First-principles data

When the (1 1 1) surface of tetragonal Ba$_{3}$GeO$_{5}$ (P4/ncc) is calculated with DFT-r2SCAN, the E$_{surf}$ is 0.81 J/m².

We ran DFT-r2SCAN on the (0 6 1) surface of orthorhombic SmCoGe$_{2}$ (Cmcm) and found that its workfunction is 4.09 eV.

When tetragonal Ir$_{4}$Be$_{3}$Zn (P4/mmm) is calculated with DFT-r2SCAN, the ρ$_{calc}$ is 15.54 g cm⁻³, the energy relative to the most stable decomposition products is 23 meV atom⁻¹, the atomization energy per atom is 5.64 eV atom⁻¹ and the DOS at E$_{F}$ is 0.57 per eV per atom.

When the (100) surface of rock-salt VC (Fm-3m) is calculated with DFT-PBEsol, the E$_{surf}$ is 1.51 J/m². When VC (Fm-3m) is measured, the mean surface energy is 1.35 J/m².

When Mo3Ge6H (C2) (no spin) is calculated with DFT-r2SCAN, the E$_{f}$ is 0.10 eV atom⁻¹.

We ran r2SCAN+rVV10 on the (20-1) surface of Ag2S2O7 (C2/c) and found that its E$_{surf}$ is 0.46 J/m².

We ran DFT-r2SCAN on the (111) surface of BiTaO4 (Pnna) and found that its E$_{surf}$ is 0.93 J/m².

When a neutral N vacancy in CuTi19N20 (Imma) is calculated with DFT-r2SCAN, the net moment change per monovacancy (ΔM$_{vac}$) is 0.00 Bohr magnetons.